At the HSE level, Cs2AgNdCl6 (cesium silver neodymium chloride) [Fm-3m] (remark: 4f levels left out) shows a calculated band gap of 5.22 eV.
At the r²SCAN level, intermetallic Nb3Cu2Pb2 [I4/mmm] shows a formation energy from the elements of 0.10 eV/atom.
At the r²SCAN level, BeCu2SiTe3Se [P1] shows a theoretical density of 5.50 g/cm^3, a decomposition energy (negative if stable) of 66 meV per atom and a cohesive energy Ec of 3.47 eV/atom.
According to GGA-PBEsol, RbMg6BF16 [C2/m] has a modulus of elasticity in shear of 20 GPa and an elastic modulus (E) of 51 GPa.
At the r2SCAN, against HSE06's band edges level, Be on Al's site in Cs3RbTlAl3S8 [Cc] shows a depth ΔE of the deepest defect level from the closer of Ec and Ev of 1.36 eV and an EA − EV of 1.38 eV.
At the r²SCAN level, Mg2Sc2Zr2N3 [P-3m1] (remark: the magnetic order is undecided) shows a net magnetization of 0.07 Bohr magnetons per atom.
At the r²SCAN level, Na2SrO2 (sodium strontium oxide) [P-3m1] shows an ε(0) of 10.4.
At the HSEsol level, Pb12Ti11TcO35F [Fmm2] shows a theoretical density of 8.20 g/cm^3.
According to r2SCAN+rVV10, Sr2Ca3V3O13 (strontium calcium vanadium oxide) [P-1] has a theoretical density of 3.76 g/cm^3, a decomposition energy (negative if stable) of -5 meV per atom and a cohesive energy Ec of 6.06 eV/atom.
According to r2SCAN+U, LiLa2FeO6 [Pmna] has a calculated band gap of 0.00 eV.
According to r2SCAN+U (on a learned potential's structures, which DFT didn't relax again where its forces were small, with any size correction from that potential's own relaxations), AlFeCa3Si3O12 [Ia-3] has a 3D percolation barrier for vacancy-mediated O migration of 1.34 eV.
According to r2SCAN+rVV10, Sn3Al2PbAg2S8 [P21/c] has a formation energy from the elements of -0.70 eV/atom.